DFT results

Ta5N6 in P63/mcm, neutral N vacancy, removed N referred to the pure element by r2SCAN (remark: not checked against measurements; the real crystal is probably full of vacancies, unlike this ideal one) → defect formation energy 2.53 eV